Tl2Pd3Se4 (Fmmm), (001) surface, 12.0 Å film | HSEsol | IP: 5.1 eV
Pd6Cu6In2Sn (C2/m, No. 12) | PET-MAD-S 1.6 (machine-learned potential) | speed of sound (shear waves, polycrystal): 1.689 km/s | elastic-constant Debye temperature TD: 231.9 K
calcium digermanide (P-3m1, No. 164), neutral germanium-site vacancy (V_Ge) (site 3 of 4), 36-atom cell | vdW-DF3-opt1 | N(E) within ~0.4 eV of EF: 0.227 states/eV per atom
TiVWFe5Co4 (P1, No. 1) | DFT (PBEsol) | mean separation ⟨d⟩ between iron and its 12 closest neighbors: 2.495 Å
MgZrZn2, (110)-oriented slab, about 9 Å thick, with In for the outermost Mg | hybrid DFT (HSE06) | work function: 4.0 eV
NpSb (Fm-3m), (001) surface, 12.2 Å film | DFT (PBEsol) | surface formation energy: 0.8 J m-2
Au12CuIn3 (P4/mmm), neutral In-on-Au antisite (site 1 of 5), 32-atom cell | r2SCAN+SOC (remark: doubtful) | N(E) within ~0.4 eV of EF: 0.336 states/eV per atom
InAlAsSb (Pmn21, No. 31), (100) facet, 15.1 Å film | HSE12 | CBM depth below vacuum: 3.7 eV
neptunium diarsenide (P4/nmm, No. 129), (100) facet, 5.9 Å film | DFT (LDA) | calculated Eg: 0.0 eV
SbVO4 (P21/c, No. 14) | SevenNet-0 (machine-learned potential) (remark: not the ground state) | lowest optical phonon frequency at Γ (imaginary shown as negative): 127.2 1/cm
CoCu2 (Fm-3m, No. 225), (111) facet, 6.3 Å film | MACE-MPA-0 (machine-learned potential) | surface formation energy: 0.8 J m-2
Sn3Si3N8 (Pm) | hybrid DFT (HSE06) | volume: 13 Å^3/atom